DFT results

compound & space group & case & theory & remark & result \\
\hline
Ca2Rh3Pt & R-3m & - & optB88-vdW & - & density of states within about 0.4 eV of the Fermi energy 0.845 states/eV per atom \\
CoNi$_{3}$Cu$_{2}$Al$_{6}$ & P4mm & - & r2SCAN+rVV10 & - & density of states within about 0.4 eV of the Fermi energy 0.311 states/eV per atom; spin polarization near the Fermi level 2.48 %; largest single-site spin moment (m$_{max}$) 0.774 μ_B \\
Co8MnAl3Ga4 & Pm-3m & - & DFT-PBEsol & - & density of states within about 0.4 eV of the Fermi energy 0.559 states/eV per atom; spin polarization near the Fermi level 33.85 %; arithmetic mean of the Voigt and Reuss shear moduli 92.32 GPa; E$_{Hill}$ 240.1 GPa; maximum zone-centre phonon frequency ω$_{max}$ of the modelled cell 358.1 cm⁻¹; largest single-site spin moment (m$_{max}$) 2.983 μ_B \\
Mg$_{3}$CuAl$_{3}$Ge$_{2}$ & P31m & Bi atom occupying a Ge lattice site, substitution level 1/6 & DFT-r2SCAN & - & density of states within about 0.4 eV of the Fermi energy 0.251 states/eV per atom \\
Ti$_{5}$TaRu$_{6}$ & Immm & neutral Ta antisite on the Ru site (next to 2 Ta and 6 Ti), 24-atom supercell & DFT-PBEsol & doubtful: the average over energy may be far from the value at the Fermi level itself, and can even change the other way & density of states within about 0.4 eV of the Fermi energy 0.374 states/eV per atom \\
Zr5Pb3As & P63/mcm & neutral Pb-on-Zr antisite (7-fold site), 36-atom cell & r2SCAN+rVV10 & - & density of states within about 0.4 eV of the Fermi energy 0.495 states/eV per atom \\
Cu3Sn & I4/mmm & neutral C interstitial, 32-atom cell & SOGGA & - & density of states within about 0.4 eV of the Fermi energy 0.310 states/eV per atom \\
IrCo$_{14}$Pt & P4/mmm & - & DFT-r2SCAN & - & density of states within about 0.4 eV of the Fermi energy 0.819 states/eV per atom; spin polarization near the Fermi level -65.71 %; largest single-site spin moment (m$_{max}$) 1.985 μ_B \\
ScNi$_{5}$ & P6/mmm & Al atom occupying a Ni lattice site (6-fold site), doped with 10% aluminum & DFT-PBEsol & - & density of states within about 0.4 eV of the Fermi energy 1.026 states/eV per atom; largest single-site spin moment (m$_{max}$) 0.000 μ_B; spin polarization near the Fermi level -3.84 % \\
ordered Sr$_{1.5}$Ca$_{0.5}$Zn & P4/mmm & - & DFT-HSE06 & - & density of states within about 0.4 eV of the Fermi energy 0.719 states/eV per atom \\
ordered TiVGe$_{0.5}$Si$_{0.5}$ & P4mm & neutral Ti vacancy (next to 1 Ge and 4 Si), 24-atom supercell & DFT-r2SCAN & - & density of states within about 0.4 eV of the Fermi energy 0.678 states/eV per atom \\
Ti$_{3}$WAl$_{2}$C$_{2}$ & P3m1 & Mo atom occupying a Ti lattice site (site 2 of 3), substitution level 1/12 & r2SCAN+SOC & - & density of states within about 0.4 eV of the Fermi energy 0.415 states/eV per atom \\
Ti2In2N & R-3m & - & DFT-HSE06 & - & density of states within about 0.4 eV of the Fermi energy 0.409 states/eV per atom \\
Y$_{3}$Ta$_{6}$ON$_{11}$ & Cm & middle dopant–dopant configuration & r2SCAN+rVV10+SOC & - & density of states within about 0.4 eV of the Fermi energy 0.186 states/eV per atom \\
Ti2Co3Al3 & P4mm & - & DFT (LDA) & - & density of states within about 0.4 eV of the Fermi energy 0.653 states/eV per atom \\
TaNb$_{2}$C$_{3}$ & C2/m & - & DFT-PBEsol & - & density of states within about 0.4 eV of the Fermi energy 0.335 states/eV per atom \\